Task: estimate the RPBE//rev-vdW-DF2 result for the reaction SiHI2* → SiHI* + I* on Ni-terminated δ-Ni2Si(100) (axes b < a < c) (remark: not checked against measurements).
Answer: reaction energy relative to isolated adsorbed species, without coadsorbate interactions -0.43 eV

Q: What does RPBE//r2SCAN+rVV10 give for the reaction Mo(MeCp)(CO)2(NO) → O* + C8H7MoNO2* (Mo(MeCp)(CO)2(NO) = dicarbonyl(methylcyclopentadienyl)(nitrosyl)molybdenum) on bare copper(111) (0.88 nm² cell) (remark: not checked against measurements)?
A: The ΔE_rxn (separated reactants → adsorbed products, surface annealed) is 0.72 eV.

Task: estimate the RPBE//rev-vdW-DF2 result for the reaction CH2NH* → CH2* + NH* on Si-terminated MnP-type RhSi(011) (axes b < a < c) (remark: not checked against measurements).
Answer: reaction energy relative to isolated adsorbed species, without coadsorbate interactions 0.70 eV

Q: What does optB88-vdW//rev-vdW-DF2 give for the splitting of surface-bound SiO into adsorbed oxygen and silicon atoms on Al-terminated Al3Ta(110) (remark: not checked against measurements)?
A: The reaction energy relative to isolated adsorbed species, without coadsorbate interactions is -0.32 eV.

Q: What does rev-vdW-DF2 give for the reaction AlCpI* → AlI* + (Cp)* on Al-terminated Al3Ti(110) (remark: this method puts whole depositions too far uphill)?
A: The reaction energy relative to isolated adsorbed species, without coadsorbate interactions is 0.39 eV.

Q: What does optB88-vdW//r2SCAN+rVV10 give for the reaction Ru(tmm)(CO)3 → Ru(tmm)(CO)2* + CO (Ru(tmm)(CO)3 = tricarbonyl(trimethylenemethane)ruthenium) at a full inhibitor layer of HCOOH (bound by HCOOH + OH* → CHO2* + H2O; 4.1 per nm²) on amorphous SiO2 with 4.1 OH per nm² (1.45 nm² cell) (remark: not checked against measurements; one patch of a glass that a learned potential made; the separated products may be too high; the slab has a lower form)?
A: The E(separated products) − E(separated reactants) is 1.23 eV.

Task: estimate the RPBE//rev-vdW-DF2 result for SiF2(CH3)2* dissociation to SiF(CH3)2* + F* at the (110) surface of molybdenum (remark: not checked against measurements).
Answer: reaction energy relative to isolated adsorbed species, without coadsorbate interactions -0.08 eV

Q: What does optB88-vdW//r2SCAN+rVV10 give for the reaction O-H* + Hf(NMe2)4 → O-Hf(NMe2)3* + HNMe2 (Hf(NMe2)4 = tetrakis(dimethylamido)hafnium) at a full inhibitor layer of benzenethiol (bound by PhSH + OH* → C6H5S* + H2O; 4.2 per nm²), less one molecule per cell, on amorphous HfO2 with 6.7 OH per nm² (1.19 nm² cell) (remark: not checked against measurements; a surface atom is drawn up, over an unknown barrier; one patch of a glass that a learned potential made; the separated products may be too high)?
A: The E(separated products) − E(separated reactants) is -0.08 eV.

Q: What does rev-vdW-DF2 give for *CNC(CH3)NC + *O → *CNC(CH2)NC + *OH on Rh(111) (remark: not checked against measurements)?
A: The reaction energy relative to isolated adsorbed species, without coadsorbate interactions is 1.05 eV.

Q: What does RPBE//rev-vdW-DF2 give for Ni(CH2CHCH2)* → Ni(CH2CCH2)* + H* on the Si-terminated NiSi2(111) surface (remark: this method puts whole depositions too far uphill)?
A: The reaction energy relative to isolated adsorbed species, without coadsorbate interactions is 0.88 eV.

Task: estimate the r2SCAN+rVV10//rev-vdW-DF2 result for the reaction Ru(acac)2(CO)* → Ru(acac)(CO)* + acac* on Ru(0001) (acac: acetylacetonate) (remark: this method puts whole depositions too far uphill).
Answer: reaction energy relative to isolated adsorbed species, without coadsorbate interactions 0.02 eV

Task: estimate the HSE06-D3(BJ)//r2SCAN+rVV10 result for the reaction 2 As (top layer) → As2(g) + a dimer vacancy (desorption of a group V dimer) at the two atoms of one dimer (bare As and bare As) on clean InAs(001)-c(4×4)β (the dimer is the middle one of its block, 1.48 nm² cell) (remark: not checked against measurements; for the first to leave a perfect terrace).
Answer: energy change of reaction, final state = separated products 4.20 eV

Q: What does rev-vdW-DF2//r2SCAN+rVV10 give for the ligand transfer O* + NbCl5 → O-NbCl4* + Cl*, which hands Cl to a top Zr atom (originally bonded to 6 O) on ZrO2(-111) (monoclinic phase, bare surface) (1.33 nm² cell) (remark: not checked against measurements; the ligand ends on another atom)?
A: The E_rxn at the lowest-energy site found, separated reactants → product is -3.30 eV.

Task: estimate the rev-vdW-DF2 result for the surface reaction SiH3N(CH3)2* → SiH2N(CH3)2* + H* on the Si-terminated IrSi(011) surface (axes b < a < c) (remark: not checked against measurements; a pose with a barely broken bond is lower).
Answer: reaction energy relative to isolated adsorbed species, without coadsorbate interactions -1.52 eV

Q: What does r2SCAN+rVV10//rev-vdW-DF2 give for the dissociation of adsorbed CHNH2 into adsorbed CHNH and H on the Al/Co-terminated CoAl(110) surface (remark: not checked against measurements; the slab's lower magnetic state isn't used)?
A: The reaction energy relative to isolated adsorbed species, without coadsorbate interactions is -1.04 eV.

Q: What does RPBE//rev-vdW-DF2 give for the CH2NH* → CHNH* + H* step on ruthenium/silicon-terminated CsCl-type RuSi(110) (remark: not checked against measurements)?
A: The reaction energy relative to isolated adsorbed species, without coadsorbate interactions is 0.12 eV.